hexagonal PrBr₃(112̄0) deposited on tetragonal BAsO₄(100) by r²SCAN+rVV10 -> ideal work of separation 0.215 J m⁻², shortest interatomic distance across the interface 2.84 Å, interface dipole 0.168 eV
hexagonal BN(0001)/tetragonal HgCdTe₂(100) [zincblende (110)] interface, fit 2 by r²SCAN+rVV10 with HSE06 band edges -> valence band step from HgCdTe₂ to BN -1.62 eV, conduction band step from HgCdTe₂ to BN 3.47 eV
face-centered cubic Ag(100)/tetragonal GeO₂(100) interface by r²SCAN+rVV10 with HSE06 band edges (remark: this method failed a lab check: a barrier's change between two metals on one substrate) -> n-type Schottky barrier height -0.367 eV, p-type Schottky barrier height 4.12 eV
CsCl-type HoHg(110) deposited on cuprite Cu₂O(110) by r²SCAN+rVV10 (remark: this method failed a lab check: work of separation) -> ideal work of separation 3.51 J m⁻²
P63/mmc Re(10-10) on P42/mnm TiO2(101) by r²SCAN+rVV10 with HSE06 band edges (remark: this method failed a lab check: a barrier's change between two metals on one substrate) -> n-type Schottky barrier height 0.625 eV, p-type Schottky barrier height 2.75 eV
Pnma TlAgTe(001) on F-43m BN(111)B by r²SCAN+rVV10 -> ideal work of separation 0.907 J m⁻², shortest interatomic distance across the interface 2.21 Å, interface dipole -0.728 eV
TlPbBi in Imm2 by r2SCAN -> volume 32 Å3/atom
NaTl-type LiGa(100) deposited on orthorhombic PtGeSe(010) by r²SCAN+rVV10 -> shortest interatomic distance across the interface 2.42 Å, interface dipole -1.73 eV
rhombohedral Ni₃Se₂(011̄2)/tetragonal ZrO₂(001) interface, fit 4 by r²SCAN+rVV10 with HSE06 band edges (remark: this method failed a lab check: a barrier's change between two metals on one substrate) -> n-type Schottky barrier height 1.67 eV, p-type Schottky barrier height 4.02 eV
P63/mmc SrCuAs(10-10) on Fm-3m NaCl(100) by r²SCAN+rVV10 with HSE06 band edges -> valence band step from NaCl to SrCuAs 4.81 eV, conduction band step from NaCl to SrCuAs -1.35 eV
trigonal Mg₃Nb₆O₁₁(011̄2)/cubic BaSnO₃(110) interface by r²SCAN+rVV10 with HSE06 band edges -> valence band step from BaSnO₃ to Mg₃Nb₆O₁₁ 2.66 eV, conduction band step from BaSnO₃ to Mg₃Nb₆O₁₁ 1.26 eV
Nb₄O₅ in Cmmm by r2SCAN -> mass density 6.76 g/cm^3, energy relative to competing phases 32 meV/atom, atomization energy per atom 6.83 eV atom⁻¹, density of states at the Fermi level 0.24 per eV per atom
MoC(101̄0) (tungsten carbide structure) covered by Sb(0001) by r²SCAN+rVV10 -> ideal work of separation 1.06 J m⁻², work of adhesion (capped at twice the metal surface energy) 0.601 J m⁻², contact angle 0 deg, equilibrium interfacial distance d0 1.98 Å
MoS2 on BiBrTe by r²SCAN+rVV10 with HSE06 band edges -> conduction band step from BiBrTe to MoS₂ 0.374 eV
Sb(0001) on Ga2O3(100) (β-gallia structure) by r²SCAN+rVV10 (remark: this method failed a lab check: a work of adhesion's change between two substrates) -> ideal work of separation 0.320 J m⁻², work of adhesion (capped at twice the metal surface energy) 0.320 J m⁻², contact angle 86.3 deg
β-MoTe₂(001)/orthorhombic ZnGeN₂(100) interface by r²SCAN+rVV10 with HSE06 band edges (remark: this method failed a lab check: a barrier's change between two metals on one substrate) -> n-type Schottky barrier height 1.57 eV, p-type Schottky barrier height 1.69 eV
BaTe₂ in I4/mcm by r2SCAN -> volume 40 Å3/atom
hexagonal BeO(112̄0) deposited on sillenite Bi₁₂GeO₂₀(100) by r²SCAN+rVV10 -> shortest interatomic distance across the interface 1.60 Å
cubic Ge(100)/half-Heusler TmNiSb(100) interface by r²SCAN+rVV10 with HSE06 band edges (remark: 4f levels left out) -> valence band step from TmNiSb to Ge 0.161 eV, conduction band step from TmNiSb to Ge 0.449 eV
rock-salt LuTe by r²SCAN+rVV10 -> net magnetization 0.0 μB/atom
trigonal CaMg₂As₂(0001)/rhombohedral Sb₂Te₃(0001) interface by r²SCAN+rVV10 with HSE06 band edges -> valence band step from Sb₂Te₃ to CaMg₂As₂ 0.560 eV, conduction band step from Sb₂Te₃ to CaMg₂As₂ 2.19 eV
R-3m NaTlO2(10-14) on I4/mmm Na2HgO2(001) by r²SCAN+rVV10 -> ideal work of separation 1.04 J m⁻², shortest interatomic distance across the interface 2.26 Å, interface dipole 1.48 eV
Sc5Si3 on SiGe(110) by r²SCAN with HSE06 band edges -> n-type Schottky barrier height 0.592 eV, p-type Schottky barrier height 0.442 eV
monolayer Bi2Te3 on NbS2 by r²SCAN+rVV10 with HSE06 band edges (remark: this method failed a lab check: a barrier's change between two contacts, against spectra) -> p-type Schottky barrier height 0.168 eV